{"compound": "hexagonal Mg5In", "space_group": "P-62m, No. 189", "system": "neutral missing Mg atom (next to 3 In and 9 Mg), 36-atom supercell, Mg-rich conditions", "method": "PBEsol", "defect formation energy [eV]": 0.51}